DFT results

Compound, Case, Functional, Combined IAO charge of all outer-sphere H2O molecules [e]
[Ge(C2H2O3)(OH)2(H2O)] in aqueous solution, "trigonal bipyramidal, singlet, ligand bound by 1 alcohol O and 1 carboxyl O; ligand, in any protonation state: glycolate", ωB97M-V/SMD//B3LYP-D4 with 12 explicit outer waters, 0.09